According to transition-state theory on rev-vdW-DF2//r2SCAN+rVV10, MoO2Cl2 adsorbed on a full inhibitor layer of pinacolborane (bound by HBpin + H* → BC6H12O2* + H2; 1.7 per nm²), less one molecule per cell, on amorphous Si3N4 with 4.3 NH2 and 4.3 NH per 100 Å² of surface (1.16 nm² slab cell, gas phase at 10 Pa) (remark: not checked against measurements; one patch of a glass that a learned potential made; the slab has a lower form; with estimated vibrations) has a log10 of the equilibrium fractional coverage by the intact molecule, ignoring reactions (400 °C) of -3.5.
At the DFT (r2SCAN) level, the vacancy–N complex (Vac_Ga–N_O) in monoclinic InGaZnO4 in P2/m (ordered cation sublattice, most stable configuration taken separately for each charge state) (remark: the pair may not be bound; the supercell may bias an open shell's anisotropy; not checked against measurements) shows a slope of the formation energy with tensile biaxial strain in the (001) plane (charge -3, Fermi level at the valence band top) of -254 meV/% and a slope of the formation energy with tensile strain under uniaxial stress along [100] (charge -3, Fermi level at the valence band top) of -32 meV/%.
At the r2SCAN + Landauer transport level, the CsCl-type IrAl(110) / about 10 Å of melt-quenched TiN / CsCl-type IrAl(110) junction (the lowest in energy of 3 small samples, listed from the bottom up, close-packed rows parallel) (remark: this method missed its lab check on sharp joins of pure metals; a learned potential made the glass) shows a specific resistance of 15.7 fΩ m², a mean electron reflection probability of 82.9 % and a Landauer conductance per area of 0.05268 ×10¹⁵ S/m².
At the r2SCAN+rVV10 level, a Cl atom (bonded to Hf; accepting an H bond from O; Cl-Hf 2.47 Å; one of 2 alike) of intact adsorbed HfCl4 on amorphous Al2O3 with 7.2 OH per nm² (coverage 0.90 per nm²) (remark: one small patch, and a learned potential made the glass; the surface is metastable, as it has a lower form; a bond of the surface opens) shows a hydrogen-bond length from H to its acceptor (accepted from O) of 2.55 Å and a height above the adsorbate-free surface's top heavy atom of 1.2 Å.
At the r2SCAN + Boltzmann transport with a constant mean free path level, ZrNiGa in P-62m (r2SCAN structure) (remark: this method missed its lab check; so anisotropic that a polycrystal's value can lie far from the mean; numerically unsure, as it hardly conducts in one direction) shows an ordinary weak-field Hall coefficient at 295 K (negative if electron-like) (field along a) of -0.549 ×10⁻¹⁰ m³/C, an ordinary weak-field Hall coefficient at 295 K (negative if electron-like) (field along c) of 45.9 ×10⁻¹⁰ m³/C and an ordinary weak-field Hall coefficient at 295 K (negative if electron-like) (averaged over directions) of 14.9 ×10⁻¹⁰ m³/C.
At the r2SCAN+rVV10//rev-vdW-DF2 level, the reaction Mo(N(CH3)2)3* → Mo(N(CH3)2)2* + N(CH3)2* on Mo(110) (remark: this method puts whole depositions too far uphill) shows a reaction energy (each species adsorbed separately) of -0.87 eV.
According to ωB97M-V//r2SCAN+rVV10, the reaction [C4H7O2]* + Ru(tmm)(CO)3 → [C4H7O2]Ru(tmm)(CO)2* + CO (Ru(tmm)(CO)3 = tricarbonyl(trimethylenemethane)ruthenium) at a full inhibitor layer of butanoic acid (bound by nPrCOOH + OH* → C4H7O2* + H2O; 3.4 per nm²), less one molecule per cell, on amorphous SiO2 film surface with an areal OH density of 4.1/nm² (A = 1.45 nm² per cell) (remark: not checked against measurements; one patch of a glass that a learned potential made; the slab has a lower form) has a reaction energy (from the separated reactants to the adsorbed products) of 0.39 eV.
At the HSE06 on r2SCAN geometries level, the intrinsic Frank partial in cubic AlP in F-43m (1/3⟨111⟩ partial dislocation, line along ⟨110⟩, fault in the (111) plane, core configuration of lowest energy found, periodic dipoles with 19 Å between cores) (remark: this method missed its lab check) shows a highest filled level above the bulk valence band (over both cores, with a bulk gap of 2.28 eV) of 1.27 eV and a lowest empty level above the bulk valence band (over both cores, with a bulk gap of 2.28 eV) of 1.75 eV.
At the transition-state theory on r2SCAN+rVV10 level, the reaction [C2H5O]* + MoO2Cl2 → Cl* + [C2H5O]MoO2Cl at a full inhibitor layer of ethanol (bound by EtOH → C2H5O* + ½ H2; 5.7 per nm²) on clean (0001) surface of ruthenium (1.57 nm² slab cell, gas phase at 10 Pa) (remark: not checked against measurements; a higher saddle may lie on the way; a lower path may exist; from a constrained structure, not a true saddle; the top may be a constrained point on the way into the layer; with estimated vibrations) shows a log10 of the reverse rate constant in s⁻¹ (400 °C) of 5.8 and a log10 of the reaction probability per collision (400 °C) of -3.4.
At the HSE06+rVV10 on r2SCAN+rVV10 geometries level, single Ti atom on suspended graphene with a hexavacancy (one C6 ring missing) whose 6 rim atoms are each saturated with one F (remark: not checked against measurements; a trap on the path costs more to leave) shows a barrier to pass through the sheet from where it lands of 0.66 eV.
At the hybrid DFT (HSE06) level, a P atom occupying an O lattice site (P_O) in rhombohedral Pb2ZrTiO6 in R3m (site 9b, coordination shell 1 Zr + 1 Ti + 1 Pb, d_avg = 2.19 Å) (remark: the host's gap is unsure; not checked against measurements) shows a transition level above valence band (+3/-1) of 2.34 eV and a transition level below conduction band (+3/-1) of 1.58 eV.
At the PBE0-D3(BJ) level, gaseous Ga(OH)2 shows a dipole moment of 2.90 D, a HOMO energy of -6.47 eV, a computed HOMO-LUMO gap of 3.18 eV, a zero-point energy of 69.0 kJ/mol, a standard entropy at 298 K of 292 J/(mol K) and a harmonic wavenumber of the strongest infrared band of 670 cm-1.
At the DFT (r2SCAN) level, a Sb atom occupying a C lattice site (Sb_C) in 3C-SiC in F-43m (q = +1) shows a displacement of Sb from the lattice site of 0.00 Å.
At the ωB97M-V/SMD//B3LYP-D4 level, the Ge–O bond-breaking reaction between the F⁻ ion and GeH3-OH under aqueous conditions (microsolvated by 3 extra waters, 1 mol/L etchant, associative route) (remark: this method missed its lab check; no saddle was found, so a constrained structure stands in for it) shows a Gibbs energy of the first transition state relative to the separated reactants (Ge-F forms, 25 °C) of 47.8 kJ/mol and a Gibbs energy of the second transition state relative to the separated reactants (Ge-O breaks and H transfer, 25 °C) of 85.1 kJ/mol.
According to scalar-relativistic r2SCAN, an isolated pair of neutral P and W atoms (lowest electronic state found, spin-unrestricted) has an expectation value of S² (0.6 Å apart) of 0.76, an expectation value of S² (0.7 Å apart) of 0.76, an expectation value of S² (0.8 Å apart) of 0.76, an expectation value of S² (0.9 Å apart) of 0.76, an expectation value of S² (1 Å apart) of 0.76 and an expectation value of S² (1.1 Å apart) of 0.79.
At the a collision-limit estimate on ωB97M(2)//PBE0-D3(BJ) level, the gas-phase reaction Ru(dmae)3 → Ru(dmae)2 + dmae (dmae: 2-dimethylaminoethoxo) (remark: not checked against measurements; a ground state's spin is unsure) shows a log10 of an upper bound on the high-pressure rate constant in s⁻¹ (200 °C) of -10.0, a log10 of an upper bound on the high-pressure rate constant in s⁻¹ (300 °C) of -4.4 and a log10 of an upper bound on the high-pressure rate constant in s⁻¹ (400 °C) of -0.5.
At the transition-state theory on r2SCAN+rVV10 level, bis(ethylcyclopentadienyl)ruthenium adsorbed on a full inhibitor layer of trimethoxy(propyl)silane (bound by Si(nPr)(OMe)3 → SiC5H13O2* + CH2O* + ½ H2; 2.0 per nm²), less one molecule per cell, on clean (110) surface of tungsten (1.48 nm² slab cell, gas phase at 10 Pa) (remark: not checked against measurements; the reference layer relaxed to a lower form; with estimated vibrations) shows a log10 of the equilibrium fractional coverage by the intact molecule, ignoring reactions (250 °C) of 0.0.
According to PBEsol ΔSCF on r2SCAN+rVV10 geometries, an N atom (bonded to 2 C and Ti, and to Mg of the surface; N-C 1.46 Å, N-Ti 2.05 Å, N-surface Mg 2.32 Å; one of 2 alike) of intact adsorbed Ti(NMe2)4 on bare MgO(100) surface (surface coverage 0.71 nm⁻²) (remark: its lab check passed, but had no case like this) has a core-level N 1s binding energy (from the vacuum level of the adsorbate-free surface, calibrated to one measured line) of 402.52 eV.
At the ωB97M-V//ωB97X-D3(BJ) level, the gas-phase dissociation MoO2Cl2(py)⁺ (rearranged) → MoO2Cl2⁺ + pyridine (py: pyridine) (remark: not checked against measurements) shows a dissociation energy at 0 K of 3.28 eV.
According to harmonic transition-state theory on rev-vdW-DF2, the surface reaction RuH2(PF3)4_ads + H_ads → RuH(PF3)4_ads + H2_ads on Ru/Si-terminated CsCl-structure RuSi(110) (remark: this method missed its lab check on barriers; only an estimate, as no saddle converged) has a log10 of the forward rate constant in s⁻¹ (200 °C, per site at unit coverages) of 9.1, a log10 of the forward rate constant in s⁻¹ (300 °C, per site at unit coverages) of 9.7, a log10 of the forward rate constant in s⁻¹ (400 °C, per site at unit coverages) of 10.2 and a log10 of the backward rate constant in s⁻¹ (300 °C, per site at unit coverages) of 10.0.
According to ωB97M-V/SMD//B3LYP-D4 with no outer waters, the aqueous equilibrium [Ru(H2O)6]³⁺ + C2H4NO2⁻ ⇌ [Ru(C2H4NO2)(H2O)4]²⁺ + 2 H2O (ligand, in any protonation state: acetohydroxamate) (remark: this method missed its lab check; the method's mean absolute error on like measurements is 8.1 log units) has a log10 of the binding constant at 25 °C of 33.1 and a standard Gibbs energy of reaction at 25 °C of -189.1 kJ/mol.
At the rev-vdW-DF2 level, the reaction Co(acac)* + H* → Co* + Hacac* on Co/Si-terminated CoSi(100) (Hacac: acetylacetone (enol), acac: acetylacetonate) (remark: this method puts whole depositions too far uphill) shows a reaction energy (each species adsorbed separately) of 0.77 eV.
At the transition-state theory on HSE06-D3(BJ)//r2SCAN+rVV10 with a CCSD(T) cluster correction level, the reaction GeH4(g) → GeH3* + H* (dissociative adsorption) at the two atoms of the upper terrace's last dimer (bare Si and bare Si) on otherwise H-covered Si(001)-2×1 with rebonded SB steps (4.73 nm² cell) (remark: r2SCAN+rVV10 missed its lab check on barriers) shows a log10 of the rate of crossing the barrier in s⁻¹ (from the gas at 1 Torr, per free site, 400 °C) of 0.3, a log10 of the rate of crossing the barrier in s⁻¹ (from the gas at 1 Torr, per free site, 600 °C) of 0.9, a log10 of the rate of crossing the barrier in s⁻¹ (from the gas at 1 Torr, per free site, 800 °C) of 1.3 and a log10 of the rate of crossing the barrier in s⁻¹ (from the gas at 1 Torr, per free site, 1000 °C) of 1.6.
At the RPBE on rescaled r2SCAN geometries level, a free-standing 1.5 nm diameter [100] nanowire of NiSi in Pnma (76 atoms per repeat, as Ni38Si38, 300 K, current along the wire) (remark: not checked against measurements; the k-mesh may miscount a channel) shows a ballistic conductance (Fermi level shifted by -0.2 eV) of 7.93 G₀, a ballistic conductance (Fermi level shifted by -0.1 eV) of 8.50 G₀, a ballistic conductance (Fermi level shifted by +0.1 eV) of 8.73 G₀ and a ballistic conductance (Fermi level shifted by +0.2 eV) of 8.00 G₀.